First-principles data

At the r²SCAN molecular dynamics level, the Se recoil in WSe2 (tungsten(IV) selenide) (polytype 2H, knock-on atom with 3 bonds to W, 150-atom box at 0 K, r2SCAN+rVV10 cell parameters, knock-on direction roughly 3° from [10-10] and 65° away from heading toward a bonded neighbor, W atom 3.9 Å ahead lying 1.5 Å off the launch axis, initial kinetic energy 51.4 eV, one simulation) shows a potential energy relative to the perfect crystal at 695.35 fs of 27.91 eV and a potential energy relative to the perfect crystal at 1040.34 fs of 19.86 eV.